## FeCo4 (P-3m1), (10-11)-oriented surface, 8.5 Å film
DFT-HSE06 results
density of states within about 0.2 eV of the Fermi energy: 0.246 states/eV per atom
spin polarization near EF: -8.16 %
largest local spin magnetic moment μ_spin: 3.169 μB

## Sc5HfZn6, (010) film, about 14 Å thick ({110} on the underlying cubic axes), with Y for the outermost Sc
DFT-PBEsol results
density of states within about 0.2 eV of the Fermi energy: 1.020 states/eV per atom

## MgZr (P4/nmm)
vdW-DF3-opt1 results
density of states within about 0.2 eV of the Fermi energy: 0.756 states/eV per atom
average vF: 3.406 10⁵ m/s

## TiCoNi4Al4 (Cm), (010)-oriented surface, 4.1 Å film
DFT-HSE06 results
density of states within about 0.2 eV of the Fermi energy: 0.451 states/eV per atom

## Li2CdSb, slab model of the (110) surface, about 7 Å thick
WC results
density of states within about 0.2 eV of the Fermi energy: 0.317 states/eV per atom

## Co2NiAl5 (I4mm), (100)-oriented surface, 7.9 Å film
DFT-PBEsol results
density of states within about 0.2 eV of the Fermi energy: 0.556 states/eV per atom

## ScTiSi, (001) film, about 7 Å thick (on the ordered crystal's own axes), with Zr for the outermost Sc
DFT-HSE06 results
remark: doubtful
density of states within about 0.2 eV of the Fermi energy: 0.409 states/eV per atom

## Mn2AlSi (I4/mmm), (100)-oriented surface, 5.6 Å film
r2SCAN+rVV10 results
density of states within about 0.2 eV of the Fermi energy: 0.401 states/eV per atom
spin polarization near EF: -31.58 %
largest local spin magnetic moment μ_spin: 3.610 μB

## ZrNbGa (I4/mmm)
DFT-r2SCAN results
density of states within about 0.2 eV of the Fermi energy: 0.803 states/eV per atom

## Hf2ZrNbN4 (R-3m), (11-20) surface, 4.7 Å film
DFT-r2SCAN results
density of states within about 0.2 eV of the Fermi energy: 0.623 states/eV per atom

## Nb2WSi2 (P4/mbm), (101)-oriented surface, 9.3 Å film
r2SCAN+SOC results
density of states within about 0.2 eV of the Fermi energy: 0.581 states/eV per atom

## LaAu2ZnAl2 (P-3m1), (11-20)-oriented surface, 6.6 Å film
DFT-r2SCAN results
density of states within about 0.2 eV of the Fermi energy: 0.582 states/eV per atom